{"formula": "polar orthorhombic (Pca21) ZrO₂ with Sn on 6.25% of the cation sites", "case": "stress-free, one quasi-random Zr30Sn2O64 cell", "xc": "r2SCAN+rVV10", "average Bader charge per Sn atom [e]": 2.60, "average Bader charge per Zr atom [e]": 2.69, "average Bader charge per O atom [e]": -1.34}
{"formula": "surface reaction SiBr(ads) → Br(ads) + Si(ads) on Mo(321)", "xc": "rev-vdW-DF2", "remark": "the saddle is mainly another motion than the bond's breaking", "length of the breaking Si-Br bond in the transition state [Å]": 2.32, "magnitude of the TS imaginary frequency with the slab atoms held fixed [cm⁻¹]": 41, "q_Bader(ads) at the TS [e]": -0.46, "E_ZPE(TS) − E_ZPE(IS) [eV]": -0.01}
{"formula": "O₂(ads) on clean Ru(0001)", "case": "coverage 0.99 per nm², intact", "xc": "r2SCAN+rVV10", "remark": "this method missed its lab check; a lower site may have been missed; at best metastable, as a reacted form is lower in r2SCAN+rVV10", "adsorbate binding energy Eb (more negative = stronger binding) [eV]": -2.27}
{"formula": "clean strained Si(001)-(2×1), ε∥ = +3.0%", "case": "reaction Ge (adatom) + Si (top layer) → Ge (top layer) + Si (adatom) (an adatom's exchange into the top layer), 2.51 nm² cell", "xc": "RPBE//r2SCAN+rVV10", "remark": "not checked against measurements; a bare dimer is flat rather than buckled in some state; on this stretched face a flat dimer may be lower", "ΔEr to the product at the lowest-energy site found [eV]": 0.24}
{"formula": "zircon-type HfSiO₄", "case": "V_{O}, net spin 1 μB at charge -1 and 0 μB at charge -2", "xc": "DD-r2SCAN", "remark": "one charge is never the lowest (negative U); the spin is unsure; a lower electronic state was found; such values missed their lab check", "reorganisation energy λ for q = -1, starting at the q = -2 equilibrium geometry [eV]": 1.07, "mean number of phonons emitted (Huang–Rhys factor) on relaxing in charge state -1 from the charge -2 geometry": 37, "ħω_eff, charge state q = -1, along the -1/-2 configuration coordinate [meV]": 23, "reorganisation energy λ for q = -2, starting at the q = -1 equilibrium geometry [eV]": 1.09, "mean number of phonons emitted (Huang–Rhys factor) on relaxing in charge state -2 from the charge -1 geometry": 34, "ħω_eff, charge state q = -2, along the -1/-2 configuration coordinate [meV]": 25}
{"formula": "gas-phase dissociation Mo(PhEt)(CO)3 → Mo(CO)3 + PhEt", "case": "PhEt: ethylbenzene", "xc": "B2GP-PLYP-D3(BJ)//ωB97X-D3(BJ)", "remark": "not checked against measurements", "BDE at 0 K [eV]": 3.03}
{"formula": "amorphous In-Ga-O with In:Ga = 1:5", "case": "O atom (bonded to 2 Ga at 1.79 to 1.81 Å), defect-free, quenched sample 1", "xc": "LAK on r2SCAN geometries", "remark": "such values missed their lab check; a learned potential made the glass", "¹⁷O NMR quadrupolar coupling parameter C_Q [MHz]": 4.85}
{"formula": "oxygen vacancy near the a-Al₂O₃/a-In₃GaZn₂O₈ interface", "case": "1.4 Å into the amorphous Al2O3 from interface 2, total charge 0, reaction: the O vacancy + H2 → 2 H on its cations", "xc": "r2SCAN + transition-state theory with a kT/h prefactor", "remark": "one path at one site in one model; not checked against measurements", "zero-point-corrected log10 of the reverse reaction rate in s⁻¹ at 125 °C": -15.1, "zero-point-corrected log10 of the reverse reaction rate in s⁻¹ at 400 °C": -3.4}
{"formula": "electron-impact ion-pair formation from gas-phase InCl(OH) giving In(OH)⁺ and Cl⁻", "xc": "ωB97M-V//ωB97X-D3(BJ)", "remark": "not checked against measurements", "Eth (thermochemical, 0 K) [eV]": 7.52}
{"formula": "a-In–Ga–Zn–O with cation ratio In:Ga:Zn = 2:1:1", "case": "O atom (bonded to 2 In and 1 Zn; 3.37 Å from the defect) at an O vacancy holding two H (charge +2; as one H on metal and a hydroxyl; the missing O was bonded to 4 In; nearest metals In at 2.0 Å, In at 2.3 Å, In at 2.4 Å, In at 2.7 Å and In at 3.6 Å)", "xc": "HSE06 on r2SCAN geometries", "remark": "such values missed their lab check; a learned potential made the glass; the sign means little, as η is near 1", "¹⁷O NMR quadrupolar coupling parameter C_Q [MHz]": 3.62}
{"formula": "theta-Al₂O₃", "sg": "C2/m, No. 12", "case": "V_{O}, charge -1, spin 1/2, on the O site with 3 Al at a mean 1.79 Å, about Cs symmetry, nucleus: O with 4 Al at 1.80 to 2.00 Å, 1.96 Å from the atom with the most spin", "xc": "HSE06", "principal component of A(¹⁷O) with the smallest absolute value [MHz]": -3.49, "oxygen-17 hyperfine interaction tensor eigenvalue with the middle absolute value [MHz]": -3.49, "principal component of A(¹⁷O) with the largest absolute value [MHz]": -4.45, "A_iso^core(¹⁷O) [MHz]": 0.01}
{"formula": "wurtzite Al₀.₆₇Sc₀.₃₃N(0001) film sandwiched between two Al(111) electrodes under short-circuit boundary conditions", "case": "8 cation planes thick, ordered alloy with zigzag chains of the rarer cation, fcc Al strained to fit the film, abrupt single-domain model, with 1 N added for each outermost cation at its top interface, polarized away from the top interface", "xc": "r2SCAN+rVV10", "remark": "not checked against measurements; an electrode reconstructed; an electrode reconstructed in the reference capacitor", "shift in the top-electrode electron injection barrier, referenced to the stoichiometric interface [eV]": 0.54}
{"formula": "hydroxylated m-ZrO₂(-111) with 4.5 × 10¹⁴ bridging OH/cm²", "case": "reaction O-H* + MoO2Cl2 → O-MoO2Cl* + HCl at a full inhibitor layer of bis(dimethylamino)dimethylsilane (bound by SiMe2(NMe2)2 + H* → SiC4H12N* + C2H7N; 2.3 per nm²), less one molecule per cell,, 1.33 nm² cell, gas at 10 Pa", "xc": "transition-state theory on HSE06-D3(BJ)//r2SCAN+rVV10", "remark": "not checked against measurements; with estimated vibrations", "Ea,des of the gaseous product at 400 °C (Arrhenius) [eV]": 0.36, "base-10 logarithm of the product desorption rate constant in s⁻¹ at 400 °C": 12.5}
{"formula": "[In(C₉H₆NO)(H₂O)₄]²⁺ in aqueous solution", "case": "octahedral, singlet, ligand bound by 1 phenolic O and 1 ring N; ligand, in any protonation state: 8-hydroxyquinolinate", "xc": "ωB97M-V/SMD//B3LYP-D4 with 12 explicit outer waters", "total IAO charge of the explicit outer hydration shell [e]": 0.60}
{"formula": "an isolated pair of neutral K and Ba atoms", "case": "lowest electronic state found, head-on collision, by centre-of-mass energy", "xc": "scalar-relativistic Hartree-Fock", "remark": "not checked against measurements", "apsis of the collision at 1 eV [Å]": 3.156, "apsis of the collision at 3 eV [Å]": 2.533, "apsis of the collision at 10 eV [Å]": 2.015, "apsis of the collision at 30 eV [Å]": 1.602, "apsis of the collision at 100 eV [Å]": 1.201, "apsis of the collision at 300 eV [Å]": 0.888}
{"formula": "alpha-AlF₃", "sg": "R-3c, No. 167", "case": "Be_{Al}", "xc": "DD-RSH-CAM", "remark": "a lower state may be missing; a further charge may be stable; this method missed its lab check", "highest stable charge state [e]": 3, "lowest thermodynamically stable charge state [e]": -1}
{"formula": "gaseous AlH(NMe3)", "case": "name: hydrido(trimethylamine)aluminium", "xc": "CCSD(T)//ωB97X-D3(BJ)", "remark": "not checked against measurements", "vertical ionization energy [eV]": 6.61, "adiabatic ionization energy (AIE) [eV]": 6.26}
{"formula": "wurtzite-structure Al₀.₆₇Sc₀.₃₃N with 12.5% anion-site occupancy by oxygen and 4.17% charge-compensating metal-site vacancies", "case": "stress-free, one quasi-random Al30Sc16N42O6 cell, single domain", "xc": "r2SCAN", "remark": "the same calculation in r2SCAN+rVV10 missed its lab check", "piezoelectric charge constant d33 [pm/V]": 21.1, "piezoelectric charge constant d31 [pm/V]": -7.3, "piezoelectric charge constant d15 [pm/V]": -2.2, "thin-film piezoelectric coefficient d33,f along c, substrate-clamped [pm/V]": 12.37}
{"formula": "Al", "sg": "Fm-3m, No. 225", "case": "freestanding [111]-oriented nanowire, 0.45 nm in diameter,, 7 atoms per repeat", "xc": "r2SCAN", "remark": "not checked against measurements", "per-atom excess energy E_exc vs. bulk (0 K) [eV per atom]": 1.133, "excess energy per unit nominal surface area at 0 K [J/m2]": 1.29}
{"formula": "one K atom adsorbed on free-standing monolayer h-BN perforated by a six-atom (one-ring) hole", "xc": "HSE06+rVV10 on r2SCAN+rVV10 geometries", "remark": "the same calculation in r2SCAN+rVV10 missed its lab check", "binding strength at the deepest site, measured from the isolated atom (positive if bound) [eV]": 3.26, "energy change from an adatom on the pristine sheet to the most stable site [eV]": -3.07}
{"formula": "β-Ga₂O₃", "case": "Sᵢ, in the lowest form on its migration path", "xc": "r2SCAN", "remark": "a rival form or path lies close; not checked against measurements", "minimum eigenvalue of the elastic dipole tensor P(q = +2), electron chemical potential at the VBM (positive for a defect that expands the host) [eV]": 18.7, "elastic dipole tensor, middle principal component, q = +2, EF at VBM, positive if the defect expands the lattice [eV]": 26.4, "elastic dipole tensor, max. principal value (q = +2, EF at VBM, > 0 for expansion) [eV]": 28.0}
{"formula": "gas-phase reaction GeClI⁻ → GeI + Cl⁻", "xc": "ωB97M-V//ωB97X-D3(BJ)", "remark": "not checked against measurements", "dissociation energy (T = 0 K) [eV]": 2.04}
{"formula": "HfO₂/SiO₂ doped with Al on (001)-oriented Si", "case": "O atom (bonded to 2 Si at 1.60 to 1.67 Å with an angle of 135°; 1.6 Å from the defect's centre; 0.1 Å into the Si from the Si/SiO2 interface at the channel's lower face) at a Si dangling bond (backed by two Si and one O) (charge +1; 1.0 Å into the Si from the Si/SiO2 interface at the channel's lower face) in a stack", "xc": "HSE06", "remark": "one small model of the interface", "ground-state intrinsic atomic orbital (IAO) charge on the oxygen atom [e]": -0.85}
{"formula": "MgO", "sg": "Fm-3m", "case": "Au on Mg's site, charge +1, 2 unpaired electrons, no free-carrier scattering", "xc": "HSE06 (partly with r2SCAN force constants) + T-matrix and Boltzmann transport", "remark": "the same calculation in r2SCAN missed its lab check on dopants that give free carriers; the defect's scattering is probably a little low; leaves out scattering by the defect's spin or reorientation", "lattice contribution to the thermal conductivity at 300 K with 1 × 10¹⁷ defects per cm³ [W/(m K)]": 54.8, "phononic thermal conductivity at 300 K with 1 × 10¹⁸ defects per cubic centimeter [W/(m K)]": 54.4, "phonon thermal conductivity at 300 K and a defect density of 1 × 10¹⁹ cm⁻³ [W/(m K)]": 51.1, "κL at 300 K with 1 × 10²⁰ defects/cm³ [W/(m K)]": 37.6, "phononic thermal conductivity at 300 K with 1 × 10²¹ defects per cubic centimetre [W/(m K)]": 14.8}